We ran HSE06 on PdHfSe2 (P21/c) and found that its calculated electronic band gap is 0.9 eV.
When RbLuSe<sub>4</sub> (P4/nbm, no. 125) is calculated with HSE06, the calculated electronic band gap is 1.1 eV.
When CrRuIrGa (F-43m, no. 216) is calculated with r2SCAN, the magnetic moment is 0.0 μB per atom.
We ran r2SCAN on Ru<sub>12</sub>Zn<sub>2</sub>P<sub>7</sub> (P-6, no. 174) and found that its mean atoms-in-molecules (AIM) charge on Ru is 0.04 e, its mean atoms-in-molecules (AIM) charge on Zn is 0.46 e and its mean atoms-in-molecules (AIM) charge on P is -0.19 e.
We ran r²SCAN+rVV10 on Ta<sub>2</sub>Mo<sub>2</sub>O<sub>11</sub> (R-3m, no. 166) and found that its tantalum 5d occupation number per atom is 2.2, its mean energy of the filled tantalum 5d states measured from the valence band edge is -3.66 eV, its molybdenum 4d occupation number per atom is 3.4, its mean energy of the filled molybdenum 4d states measured from the valence band edge is -3.76 eV, its oxygen 2p occupation number per atom is 4.8 and its mean energy of the filled oxygen 2p states measured from the valence band edge is -2.17 eV.
When BaLa<sub>2</sub>O<sub>4</sub> (Fd-3m, no. 227) is calculated with HSE06, the calculated lowest direct bandgap is 4.84 eV and the bandgap calculated with spin–orbit coupling (SOC) is 4.81 eV.
We ran r2SCAN on ordered In<sub>3.5</sub>Ga<sub>1.5</sub>Sn (P2/m, no. 10) (remark: elastically unstable) and found that its stiffness coefficient c<sub>44</sub> is -0.7 GPa, its stiffness coefficient c<sub>55</sub> is 6.2 GPa, its stiffness coefficient c<sub>66</sub> is 8.5 GPa, its stiffness coefficient c<sub>15</sub> is 0.0 GPa, its stiffness coefficient c<sub>25</sub> is 3.2 GPa and its stiffness coefficient c<sub>35</sub> is -1.5 GPa.
When HfCo3B2 (P6/mmm) is calculated with r2SCAN, the CIELAB lightness L* is 78, the a* is 4, the b* (CIELAB color) is 0.00 and the C*<sub>ab</sub> is 4.